orthorhombic InGa2PAs2 [Imm2] by DFT (PBEsol) -> electron effective mass m* 0.03 m₀
trigonal NbSn2Al3Ca3O14 [P321] by DFT (PBEsol) -> electron effective mass m* 0.51 m₀